First-principles data

- layer of atomic F on the Mo/Si-terminated tetragonal MoSi2(110) surface, 9.3 at./nm² of F: BEEF-vdW on rescaled rev-vdW-DF2 geometries (remark: the same calculation in rev-vdW-DF2 missed its lab check on pure metals; metastable, as a structure with a displaced host atom lies lower) average binding energy per F with μ_F = E(HF, g) − ½ E(H<sub>2</sub>, g), negative if exothermic -0.76 eV